Simulation summary

Task: estimate the r2SCAN+rVV10 result for Tl$_{2}$MgUTe$_{4}$ (space group P2/m).
Answer: sizes of spin moments (with spin-orbit coupling, U) 2.08 μB

Q: What does r2SCAN+U give for CrTa$_{2}$O$_{5}$N (space group P1)?
A: The sizes of spin moments (with spin-orbit coupling, Cr) is 2.44 μB.

Q: What does r2SCAN+rVV10 give for AgMnSnTe$_{3}$ (space group P2$_{1}$/m)?
A: The sizes of spin moments (with spin-orbit coupling, Mn) is 4.14 μB and the net spin moment (with spin-orbit coupling) is 4.05 μB per formula unit.

Q: What does r2SCAN+rVV10 give for RbNaNpCl$_{6}$ (space group P-31c)?
A: The sizes of spin moments (with spin-orbit coupling, Np) is 2.72 μB and the net spin moment (with spin-orbit coupling) is 2.87 μB per formula unit.

Q: What does r²SCAN give for NaCd$_{2}$PuO$_{6}$ (space group R3)?
A: The sizes of spin moments (with spin-orbit coupling, Pu) is 1.10 μB and the net spin moment (with spin-orbit coupling) is 0.97 μB per formula unit.

Q: What does r2SCAN+U give for NaTlPuBr$_{6}$ (space group P-31c)?
A: The sizes of spin moments (with spin-orbit coupling, Pu) is 3.83 μB and the net spin moment (with spin-orbit coupling) is 3.86 μB per formula unit.

Q: What does r2SCAN+rVV10 give for Cs2VTeSe2 (space group C2/m)?
A: The sizes of spin moments (with spin-orbit coupling, V) is 0.50 μB.

Task: estimate the r2SCAN+U+rVV10 result for Pb$_{2}$MnSnCl$_{8}$ (space group P2/m).
Answer: sizes of spin moments (with spin-orbit coupling, Mn) 4.50 μB

Task: estimate the r²SCAN result for Mg6MnPt5 (space group Immm).
Answer: sizes of spin moments (with spin-orbit coupling, Mn) 4.03 μB and net spin moment (with spin-orbit coupling) 3.73 μB per formula unit

Q: What does r2SCAN+U give for SrCaMnWO$_{6}$ (space group F-43m)?
A: The sizes of spin moments (with spin-orbit coupling, Mn) is 4.12 μB.

Q: What does r2SCAN+rVV10 give for KLiPuBr$_{6}$ (space group P-31c)?
A: The sizes of spin moments (with spin-orbit coupling, Pu) is 3.81 μB and the net spin moment (with spin-orbit coupling) is 3.86 μB per formula unit.

Q: What does r2SCAN+U give for Sr$_{3}$Co$_{2}$WO$_{9}$ (space group C2/m)?
A: The sizes of spin moments (with spin-orbit coupling, Co) is 2.91 μB, the sizes of spin moments (with spin-orbit coupling, O) is 0.08 μB and the net spin moment (with spin-orbit coupling) is 4.00 μB per formula unit.

Q: What does r²SCAN give for NiCo$_{2}$IrSe$_{8}$ (space group P2/m)?
A: The sizes of spin moments (with spin-orbit coupling, Ni) is 1.12 μB, the sizes of spin moments (with spin-orbit coupling, Co) is 1.42 μB and the net spin moment (with spin-orbit coupling) is 1.21 μB per formula unit.

Q: What does r²SCAN give for Zr$_{2}$Au$_{3}$ (space group I4/mmm)?
A: The sizes of spin moments (with spin-orbit coupling, Zr) is 0.14 μB.

Task: estimate the r2SCAN+rVV10 result for Tl2UCl5F (space group Cm).
Answer: sizes of spin moments (with spin-orbit coupling, U) 1.49 μB and net spin moment (with spin-orbit coupling) 1.89 μB per formula unit

Q: What does r²SCAN give for Y2ScCBi (space group P4/mmm)?
A: The sizes of spin moments (with spin-orbit coupling, Sc) is 0.15 μB.